Co(0001), with a full layer of H in fcc hollows, reaction Ru(tmm)(CO)3 → C7H5O3Ru* + H* (by C-H scission; Ru(tmm)(CO)3 = tricarbonyl(trimethylenemethane)ruthenium), 0.84 nm² cell | r2SCAN+rVV10 (remark: not checked against measurements) | reaction energy from the separated reactants to the adsorbed products: 1.65 eV
amorphous SiO₂ film surface with an areal OH density of 4.1/nm², reaction O-[C3H9Si]* + Mo(MeCp)(CO)2(NO) → O-Mo(CO)2(NO)* + [C3H9Si]MeCp (Mo(MeCp)(CO)2(NO) = dicarbonyl(methylcyclopentadienyl)(nitrosyl)molybdenum) at a full inhibitor layer of (dimethylamino)trimethylsilane (bound by SiMe3(NMe2) + H* → SiC3H9* + C2H7N; 2.8 per nm²), less one molecule per cell,, 1.45 nm² cell, gas at 10 Pa | transition-state theory on ωB97M-V//r2SCAN+rVV10 (remark: not checked against measurements; a higher saddle may lie on the way; an unconfirmed saddle; one patch of a glass that a learned potential made; the slab has a lower form; with estimated vibrations) | lg(k/s⁻¹) for the reaction starting from the adsorbed state, 250 °C: -22.5
clean (100) surface of TiN, reaction [C5H8N]* + Ru(tmm)(CO)3 → [C5H8N]Ru(tmm)(CO)2* + CO (Ru(tmm)(CO)3 = tricarbonyl(trimethylenemethane)ruthenium) at a full inhibitor layer of pentanenitrile (bound by BuCN → C5H8N* + ½ H2; 2.8 per nm²), less one molecule per cell,, 1.78 nm² cell | rev-vdW-DF2//r2SCAN+rVV10 (remark: not checked against measurements; a higher saddle may lie on the way; an unconfirmed saddle) | apparent activation energy relative to the separated reactants: 1.14 eV | energy barrier with respect to the adsorbed state: 2.06 eV
Ru(0001) (clean surface), HfCl4 adsorbed on a full inhibitor layer of butylsilane (bound by SiH3(nBu) → SiC4H10* + H2; 6.3 per nm²), less one molecule per cell,, 1.57 nm² cell | r2SCAN+rVV10 (remark: not checked against measurements; the reference layer relaxed to a lower form) | adsorption energy for molecular (undissociated) adsorption, negative if favourable: -0.38 eV
β-Si3N4(0001) with 6.0 OH and 6.0 NH per nm², carrying the product of O-H* + Ru(acac)2(CO)2 → O-Ru(acac)(CO)2* + Hacac, reaction Ru(acac)(CO)2* + H2 → RuH(CO)2* + Hacac, 1.50 nm² cell, gas at 10 Pa | transition-state theory on r2SCAN+rVV10 (remark: not checked against measurements; the precursor's own reaction is doubtful; the slab has a lower form) | 250 °C desorption rate constant of the gaseous product, as log10(k/s⁻¹): 6.5 | log10 γ (γ = reaction probability per collision) at 250 °C: -7.3
W(110) (clean surface), tetrakis(dimethylamido)hafnium adsorbed on a full inhibitor layer of (dimethylamino)dimethyl(3,3,3-trifluoropropyl)silane (bound by SiMe2(C2H4CF3)(NMe2) → SiC6H13NF3* + CH3*; 1.3 per nm²), 1.48 nm² cell, gas at 10 Pa | transition-state theory on optB88-vdW//r2SCAN+rVV10 (remark: not checked against measurements; the inhibitors move aside, over an unknown barrier; with estimated vibrations) | log₁₀ of the equilibrium fractional surface coverage of the undissociated molecule at 250 °C, reactions excluded: -2.8
hydroxylated (1̄11) surface of monoclinic HfO₂ with terminal and bridging OH coverages of 2.3 and 2.3 nm⁻², respectively, reaction O-[C3H9Si]* + Hf(NMe2)4 → O-Hf(NMe2)3* + [C3H9Si]NMe2 (Hf(NMe2)4 = tetrakis(dimethylamido)hafnium) at a full inhibitor layer of (dimethylamino)trimethylsilane (bound by SiMe3(NMe2) + H* → SiC3H9* + C2H7N; 3.1 per nm²), 1.31 nm² cell, gas at 10 Pa | transition-state theory on r2SCAN+rVV10 (remark: not checked against measurements; from a constrained structure, not a true saddle; the final products' energy is unknown; with estimated vibrations) | log10 of the net rate per site in s⁻¹ at 150 °C, ignoring competing reactions: -42.5 | log10 of the net rate per site in s⁻¹ at 250 °C, ignoring competing reactions: -36.1 | log10 of the net rate per site in s⁻¹ at 350 °C, ignoring competing reactions: -31.7
Cu(111) (clean surface), reaction HfCp(NMe2)3 → Hf(C5H5)(NMe2)2* + NMe2* (HfCp(NMe2)3 = (cyclopentadienyl)tris(dimethylamido)hafnium) at a full inhibitor layer of butanoic acid (bound by nPrCOOH → C4H7O2* + ½ H2; 6.1 per nm²), less one molecule per cell,, 1.48 nm² cell | optB88-vdW//r2SCAN+rVV10 (remark: not checked against measurements; a surface atom is drawn up, over an unknown barrier) | reaction energy from the separated reactants to the adsorbed products: 2.07 eV
H-passivated Si(110) with a single H bonded to every outermost Si atom, reaction Si-H* + Si3H8 → Si-SiH2(SiH3)* + SiH4, 1.25 nm² cell, gas at 10 Pa | transition-state theory on rev-vdW-DF2//r2SCAN+rVV10 (remark: this method missed its lab check on sticking probabilities; with estimated vibrations) | log10 of the net rate per site in s⁻¹ at 150 °C, ignoring competing reactions: -24.8 | log10 of the net rate per site in s⁻¹ at 250 °C, ignoring competing reactions: -20.1 | log10 of the net rate per site in s⁻¹ at 350 °C, ignoring competing reactions: -17.0 | log10 of the net rate per site in s⁻¹ at 450 °C, ignoring competing reactions: -14.7
Si₀.₅Ge₀.₅(100)-(2×1):Cl (1 Cl per dimer atom), reaction SiH3Cl → SiH3* + Cl* (opening one of the surface's Si-Ge bonds), 1.22 nm² cell | rev-vdW-DF2//r2SCAN+rVV10 (remark: r2SCAN+rVV10 missed its lab check on barriers; a lower path may exist; one random arrangement of the alloy) | energy barrier with respect to the adsorbed state: 2.20 eV | apparent activation energy relative to the separated reactants: 2.01 eV
amorphous Al2O3 with 7.2 OH per nm², reaction O-H* + AsH3 → O-AsH2* + H2 (with that O pulled off the surface in the product's settled form, so that the unit has no bond to the surface), 1.11 nm² cell, gas at 10 Pa | transition-state theory on ωB97M-V//r2SCAN+rVV10 (remark: r2SCAN+rVV10 missed its lab check on sticking probabilities; a lower path may exist; a product has no bond to the surface, and might desorb; includes a surface proton's move; one patch of a glass that a learned potential made; the slab has a lower form) | base-10 logarithm of the reverse rate coefficient in s⁻¹ at 250 °C: -3.0
native cobalt oxide, modelled as wurtzite CoO(0001) with 5.7 bridging OH/nm², reaction O-H* + HfCp(NMe2)3 → O-Hf(C5H5)(NMe2)2* + HNMe2 (HfCp(NMe2)3 = (cyclopentadienyl)tris(dimethylamido)hafnium), 1.40 nm² cell, gas at 10 Pa | transition-state theory on r2SCAN+rVV10 (remark: this method missed its lab check on sticking probabilities; an upper limit; includes a rearrangement of the surface; no saddle was found) | log10 of the net rate per site in s⁻¹ at 150 °C, ignoring competing reactions: 4.1 | log10 of the net rate per site in s⁻¹ at 250 °C, ignoring competing reactions: 4.1 | log10 of the net rate per site in s⁻¹ at 350 °C, ignoring competing reactions: 4.0 | log10 of the net rate per site in s⁻¹ at 450 °C, ignoring competing reactions: 4.0
clean c-TaN(100), distorted, reaction Ru(EtCp)(dmpd) → Ru(EtCp)* + dmpd* (Ru(EtCp)(dmpd) = (2,4-dimethylpentadienyl)(ethylcyclopentadienyl)ruthenium), 1.54 nm² cell, gas at 10 Pa | transition-state theory on rev-vdW-DF2//r2SCAN+rVV10 (remark: this method missed its lab check on sticking probabilities; a higher saddle may lie on the way; a structure isn't fully relaxed; an unconfirmed saddle; crowded by its periodic images; its electronic state is in doubt; the adsorbed molecule has a nearly broken bond; the ideal slab's distortion is peculiar to this cell; with estimated vibrations) | lg(k/s⁻¹) for the reaction starting from the adsorbed state, 250 °C: -3.0
Mo(110) (clean surface), reaction Mo(CO)6 → Mo(CO)5* + CO* at a full inhibitor layer of N,N-dimethylaniline (bound by PhNMe2 → C8H10N* + ½ H2; 2.0 per nm²), less one molecule per cell,, 1.54 nm² cell, gas at 10 Pa | transition-state theory on optB88-vdW//r2SCAN+rVV10 (remark: not checked against measurements; an unconfirmed saddle; the product can fall back, so it assumes a further step that takes 1 s; with estimated vibrations) | log10 of the net rate per site in s⁻¹ at 150 °C, ignoring competing reactions: 2.4 | log10 of the net rate per site in s⁻¹ at 250 °C, ignoring competing reactions: 2.2 | log10 of the net rate per site in s⁻¹ at 350 °C, ignoring competing reactions: 2.1
hydroxylated m-ZrO₂(1̄11), bridging OH coverage 4.5 nm⁻², HfCl4 adsorbed on a full inhibitor layer of acetic acid (bound by AcOH + OH* → C2H3O2* + H2O; 4.5 per nm²), less one molecule per cell,, 1.33 nm² cell | ωB97M-V//r2SCAN+rVV10 (remark: not checked against measurements) | adsorption energy for molecular (undissociated) adsorption, negative if favourable: -2.60 eV
clean C54-TiSi₂(001), H2O adsorbed on a full inhibitor layer of ethanol (bound by EtOH → C2H5O* + H*; 5.1 per nm²), 1.57 nm² cell | transition-state theory on r2SCAN+rVV10 (remark: this method missed its lab check on layers' densities and losses; the reference surface relaxed to a lower form; the slab has a lower form) | Arrhenius desorption activation energy of the intact molecule at 250 °C: 0.36 eV | log10(ν_des / s⁻¹) for desorption of the intact molecule at 250 °C: 15.6 | common logarithm of k_des in s⁻¹ for the molecularly adsorbed species leaving intact at 150 °C: 11.3 | common logarithm of k_des in s⁻¹ for the molecularly adsorbed species leaving intact at 250 °C: 12.1 | common logarithm of k_des in s⁻¹ for the molecularly adsorbed species leaving intact at 350 °C: 12.7 | common logarithm of k_des in s⁻¹ for the molecularly adsorbed species leaving intact at 450 °C: 13.0
Pt(111) (clean surface), reaction [C4H7O]* + MoO2Cl2 → Cl* + [C4H7O]MoO2Cl* at a full inhibitor layer of butanal (bound by butanal → C4H7O* + ½ H2; 5.4 per nm²), less one molecule per cell,, 1.67 nm² cell | rev-vdW-DF2//r2SCAN+rVV10 (remark: not checked against measurements; the reference layer relaxed to a lower form) | reaction energy from the separated reactants to the adsorbed products: 0.27 eV
hydroxylated hexagonal La₂O₃(0001) (10.0 OH/nm²), HfCl4 adsorbed on a full inhibitor layer of butanethiol (bound by BuSH + OH* → C4H9S* + H2O; 5.8 per nm²), 1.20 nm² cell, gas at 10 Pa | transition-state theory on rev-vdW-DF2//r2SCAN+rVV10 (remark: not checked against measurements; the slab has a lower form; the surface has many forms, and lower ones may exist; with estimated vibrations) | log₁₀ of the equilibrium fractional surface coverage of the undissociated molecule at 250 °C, reactions excluded: -10.5
amorphous Si₂N₂O surface model with NH₂, OH and NH groups at respective areal densities of 1.7, 3.4 and 3.4 nm⁻², tetrakis(tert-butoxo)hafnium adsorbed, 1.18 nm² cell, gas at 10 Pa | transition-state theory on rev-vdW-DF2//r2SCAN+rVV10 (remark: not checked against measurements; a lower, reacted state exists; crowded by its periodic images; one patch of a glass that a learned potential made; the slab has a lower form) | log₁₀ of the equilibrium fractional surface coverage of the undissociated molecule at 250 °C, reactions excluded: -9.5